| Crystal | Case | Theory | Remark | Arrhenius activation energy of the reaction from the adsorbed state (250 °C) [eV] | Log10 of the rate constant of the reaction from the adsorbed state in s⁻¹ (250 °C) | Log10 of the forward rate per site in s⁻¹, ignoring the reverse reaction (250 °C) |
|---|---|---|---|---|---|---|
| amorphous HfO2 with 6.7 OH per nm² | reaction Hf(NMe2)4 → HfC8H24N4(H)* (in which the surface's O-H bond parts, with what it took from the surface in brackets; Hf(NMe2)4 = tetrakis(dimethylamido)hafnium) at a full inhibitor layer of butyl(dimethylamino)dimethylsilane (bound by SiMe2(nBu)(NMe2) + H* → SiC6H15* + C2H7N; 2.5 per nm²), 1.19 nm² cell, gas at 10 Pa | transition-state theory on rev-vdW-DF2//r2SCAN+rVV10 | not checked against measurements; one patch of a glass that a learned potential made; with estimated vibrations | 1.44 | -4.0 | -13.3 |